DFT results

MACE-MPA-0 (machine-learned potential) run on velikite (Cu₂HgSnS₄), -1.6% uniaxial strain parallel to [100] (remark: without LO-TO splitting) finished: highest zone-center phonon = 317 cm-1
DFT-r2SCAN run on CaAl₂B₂O₇ (space group R32) finished: lattice constant a = 4.810 Å, lattice constant c = 23.60 Å, density = 2.399 g/cm³, mean distance to the nearest neighbour = 1.535 Å
DFT-PBEsol run on BaRhO₂ (space group Cmcm) finished: formation energy = -1.75 eV/atom
DFT-r2SCAN run on AuScS₂ (space group R3̄m) finished: density = 5.573 g/cm³, mean distance to the nearest neighbour = 2.360 Å, lattice constant a = 3.797 Å, lattice constant c = 21.91 Å, mean distance from the Sc site to its 6 nearest neighbours = 2.583 Å
DFT-PBEsol run on Cr4Te3Se5 (space group R3) finished: volume = 19.7 Å³/atom
MACE-MPA-0 (machine-learned potential) run on Y₂AgC (space group R3̄m) (remark: without LO-TO splitting) finished: highest zone-center phonon = 295 cm-1
DFT-PBEsol run on InAl₄NAs₄ (space group R3m) finished: volume = 21.2 Å³/atom
PET-MAD-S 1.6+D3(BJ) (machine-learned potential) run on RbCl₂F (space group P4/mmm) finished: volume = 26.4 Å³/atom
DFT (LDA) run on YMgAl (space group P-62m) finished: density of states within about 0.2 eV of the Fermi level = 0.581 states/eV per atom
LAK run on Cs2AgPbF6 (space group Fm-3m) (remark: doubtful: it includes the strain energy of another functional's geometry) finished: formation energy = -2.55 eV/atom
r2SCAN+rVV10 run on SnPtS₂Se₂ (space group P3̄m1), -2% isotropic strain within the (0001) plane finished: volume = 22.3 Å³/atom
DFT-r2SCAN run on MgAgAl₄ (space group C2/m), +2.4% isotropic strain within the (001) plane finished: volume = 17.4 Å³/atom
DFT-r2SCAN run on Sc₃Si (space group Pm3̄m) finished: density of states within about 0.2 eV of the Fermi level = 1.692 states/eV per atom, mean Fermi velocity = 2.274 10⁵ m/s, Drude plasma energy (mean over directions) = 4.157 eV, resistivity times mean free path, ρλ (mean over directions) = 8.757 10⁻¹⁶ Ω m²
DFT-r2SCAN run on ScGe₂TaO₈ (space group I4̄m2) (remark: without LO-TO splitting) finished: highest zone-center phonon = 938 cm-1
DFT-PBEsol run on CdCuOS (space group P4/nmm), -1.5% biaxial strain in the (100) plane finished: density of states within about 0.2 eV of the Fermi level = 0.320 states/eV per atom, mean in-plane stress, positive in tension = -1.641 GPa
DFT-PBEsol run on Cu₂ZnPbTe₄ (space group I4̄2m) finished: volume = 28.7 Å³/atom